Computed values

beta-carborundum, point defect Mg_Si, M_tot = 3 μ_B at q = +1, M_tot = 2 μ_B at q = 0; r2SCAN + one-dimensional multiphonon theory with HSE06 coupling (remark: such values missed their lab check badly, and real capture can be far faster); direct multiphonon capture cross-section at 300 K (hole capture at charge 0) 4.9e-15 cm²